{"formula": "hexagonal molybdenum phosphide", "sg": "P-6m2", "case": "freestanding [0001]-oriented nanowire, 0.96 nm in diameter,, 16 atoms per repeat, as Mo8P8", "xc": "r2SCAN meta-GGA", "remark": "magnetic here, unlike the bulk, perhaps spuriously", "average bond length change upon relaxation from the ideal cut [%]": 0.0, "max. NW cross-sectional width (nucleus to nucleus) [Å]": 9.6}
{"formula": "hydroxylated α-Al2O3(0001), with 15.3 bridging OH per nm², after adsorbing 1.5 HCl per nm²", "case": "1.37 nm² cell", "xc": "r2SCAN+rVV10", "remark": "from a provisional projection", "mean H-O ICOHP for added H bonded to 1 O [eV]": -6.67, "mean H-O bond order (ICOBI) for added H bonded to 1 O": 0.53}
{"formula": "(110)-oriented germanium with hydrogen surface termination outside the reaction site", "case": "band of the bend of GeH bonded to three Ge (4 modes per cell) at the reacting site after the step SiH2Cl2(g) → SiHCl2* + H* (at two bonded surface atoms (bare Ge and bare Ge)), 1.4 nm² cell", "xc": "DFT (PBEsol)", "remark": "the product may have lower forms", "intensity-weighted centroid of the harmonic frequencies [cm⁻¹]": 539}
{"formula": "gallium zinc oxide (amorphous, 1 Ga per 2 Zn)", "case": "O atom (neighbours Ga at 1.83 Å (which has 4 O), Zn at 1.90 Å (3 O), Zn at 2.01 Å (4 O); 2.82 Å from the defect) at an O vacancy (charge 0; the missing O was bonded to 1 Ga and 3 Zn; nearest metals Zn at 1.5 Å, Ga at 1.7 Å, Zn at 2.0 Å, Zn at 3.1 Å and Zn at 3.2 Å)", "xc": "r2SCAN meta-GGA", "remark": "such values missed their lab check; a learned potential made the glass", "¹⁷O NMR quadrupolar coupling parameter C_Q [MHz]": 4.15, "asymmetry parameter of the nuclear quadrupole interaction": 0.08}
{"formula": "reaction POI(g) + e⁻ → PI⁺(g) + O⁻(g) + e⁻", "xc": "B2GP-PLYP-D3(BJ)//ωB97X-D3(BJ)", "remark": "not checked against measurements", "thermochemical threshold at 0 K [eV]": 13.40}
{"formula": "gaseous Hf(GeH3)Cl3⁻", "case": "doublet, anion of: trichloro(germyl)hafnium", "xc": "ωB97X-D3(BJ)", "q_Hirshfeld(Hf) [e]": 0.33, "Hirshfeld charge on the germyl ligand [e]": -0.41, "Hirshfeld q_min(Cl) [e]": -0.33, "most positive Hirshfeld charge on a single Cl atom [e]": -0.30, "Hirshfeld spin population on the Hf atom": 0.81, "Hirshfeld spin population on the germyl ligand": 0.08}
{"formula": "*SiHCl3 → *SiHCl2 + *Cl on NiSi2(111) (Si-terminated)", "xc": "r2SCAN+rVV10//rev-vdW-DF2", "remark": "the same calculation in rev-vdW-DF2 missed its lab check", "forward barrier Ea,fwd, referenced to the adsorbed reactant [eV]": 0.64, "TS energy vs. gas-phase reactant [eV]": 0.23}
{"formula": "beta-gallium oxide", "sg": "C2/m", "case": "carbon-lithium pair (C_O–Li_i), in its lowest form at each charge", "xc": "r2SCAN meta-GGA", "remark": "not checked against measurements", "relaxation volume in charge state -1 with the Fermi level at the valence band maximum [Å3]": 15.0, "trace of the relaxation volume tensor for q = -1, EF at the CBM [Å3]": 7.8, "slope of defect formation energy vs. (001) biaxial tensile strain, charge state -1, Fermi level at VBM [meV/%]": -274, "formation energy strain slope, uniaxial tension ∥ [100], q = -1, EF − E_VBM = 0 [meV/%]": -148}
{"formula": "gas-phase oxidative addition Ru(cod)(CO)2 + H2 → RuH2(cod)(CO)2", "case": "cod: 1,5-cyclooctadiene", "xc": "ωB97X-D3(BJ)", "net atomic charge of Ru in the product from Hirshfeld population analysis [e]": 0.24}
{"formula": "gas-phase reaction MoCl4(NH2) → MoCl3(NH2) + Cl", "xc": "ωB97M-V//PBE0-D3(BJ)", "BDE_298 [kJ/mol]": 229.4, "ΔG (298 K, 1 bar) [kJ/mol]": 183, "ΔG (500 K, 1 bar) [kJ/mol]": 152, "ΔG (700 K, 1 bar) [kJ/mol]": 121}
{"formula": "clean Si(001)-2×1", "case": "gain peak (mostly the Si-H stretch of SiH bonded to three Si) in the infrared difference spectrum (after less before, reacting groups only, field normal to the surface, 20 cm-1 line width) of the step PH3(g) → PH2* + H* (at the two atoms of one dimer (bare Si and bare Si)), 2.4 nm² cell", "xc": "r2SCAN+rVV10", "remark": "the product may have lower forms", "harm. freq. [cm⁻¹]": 2164}
{"formula": "first-order saddle point along the gas-phase oxidative-addition pathway from PtCl2(CO)2 + SiH2Cl2 to PtH(SiHCl2)Cl2(CO)2", "case": "singlet path", "xc": "ωB97X-D3(BJ)", "absolute value of the imaginary frequency [cm⁻¹]": 167, "Hirshfeld charge of the first reactant fragment [e]": 0.02}